Simulation summary

Mg₄PdAl intermetallic, thin film exposing the (100) face, thickness ≈ 10 Å, Cd substituted for the outermost Mg by rev-vdW-DF2 → E_vac − E_F 4.28 eV
Mg1 Mo1 O6 Te1, vanadium substitutional on Mo in a sheet, 1 of 4 replaced by HSEsol → calculated largest energy gap near the Fermi level 2.897 eV, calculated HOMO-LUMO energy gap ΔE_HL 0.520 eV, net spin magnetization integrated over the cell 1 μ_B, highest spin magnetic moment among all atomic sites 0.480 μ_B
RbLaSe₂ (rubidium lanthanum selenide) (R-3m, no. 166), (11-20) surface plane, 8.8 Å thin film by r2SCAN+D3(BJ) → VBM depth below vacuum 4.52 eV
ScRhIn₅ intermetallic (P4/mmm, no. 123) by HSE03 → electronic DOS in a window of about ±0.4 eV centered on the Fermi energy 0.298 states/eV per atom
Rh₃PtGa₂ intermetallic (P2/m, no. 10), neutral antisite Rh on the Ga sublattice (Rh(Ga)), 24 atoms per supercell, pure elements as reference by PET-OMat-S (machine-learned potential) → E_f 1.70 eV
BiNbO4 (C2/c), (010) surface, 11.2 Å film by r2SCAN+D3(BJ)-ATM → VBM depth below vacuum 7.57 eV
Ni₂CuGe₄ (nickel copper germanide) (R-3m, no. 166) by SevenNet-0 (machine-learned potential) → shear modulus (VRH average) 14.16 GPa, VRH Young's modulus 40.59 GPa, elastic stiffness constant C11 120.7 GPa, elastic stiffness constant C12 99.70 GPa, elastic stiffness constant C13 79.78 GPa, elastic stiffness constant C33 156.7 GPa
Al1 As3 Ga5 Sb3 (Cm, no. 8), Te substitutional on As (Te(As)) (site 3 of 3), 1 of 9 replaced by r2SCAN+SOC (remark: doubtful: it includes the strain energy of another functional's geometry) → energy of substitution 0.98 eV